## ZnHg2Cd2Se5 (Cm), +0.75% (001) biaxial strain
r2SCAN meta-GGA results
softest optical mode frequency at q = 0 (negative if unstable): 21.04 cm⁻¹